Computed values

amorphous In-Ga-Zn oxide (In:Ga:Zn = 3:2:1), In atom (bonded to 6 O; 3.75 Å from the defect) at an O vacancy holding two H (charge +2; as one H on metal and a hydroxyl; the missing O was bonded to 2 In and 2 Ga; nearest metals Ga at 1.7 Å, In at 2.3 Å, In at 2.4 Å, Ga at 2.6 Å and In at 3.5 Å) / DFT-r2SCAN (remark: not checked against measurements; a learned potential made the glass; without the cell's charged background, about 0.2 eV higher per unit of positive charge; with the core hole its sign may differ) / initial-state In 1s core-level binding energy shift relative to the In average in the defect-free film 0.41 eV / initial-state In 1s core-level binding energy shift relative to the same atom in the defect-free structure 0.02 eV